DFT results

Task: estimate the r²SCAN result for GaNiGe (F4̄3m).
Answer: upshift of the highest-wavenumber Raman line at 1% compressive linear strain 15.4 cm-1